DFT results

r2SCAN on HSE06 geometries predicts that As on N's site next to Zn on Ga's site in wurtzite GaN [P63mc] (charge 0, spin 1/2, about Cs symmetry, nucleus: Ga with 3 N at 1.92 to 1.94 Å and 1 As at 2.28 Å, 2.28 Å from the atom with the most spin, mean of 2 alike) has a nuclear quadrupole coupling constant (NQCC) of gallium-69 of 10.5 MHz and a spin-up minus spin-down electron count in the atom's Voronoi cell of 0.011 electrons. r2SCAN on HSE06 geometries gives Li on Ga's site next to Sn on Ga's site in β-Ga2O3 [C2/m] (charge +1, spin 1, on the Ga site with 4 O at a mean 1.84 Å and the Ga site with 6 O at a mean 2.00 Å, about Cs symmetry, nucleus: Ga with 4 O at 1.81 to 1.89 Å, 1.89 Å from the atom with the most spin, mean of 2 alike) (remark: the sign means little, as η is near 1) a nuclear quadrupole coupling constant (NQCC) of gallium-69 of 20.6 MHz.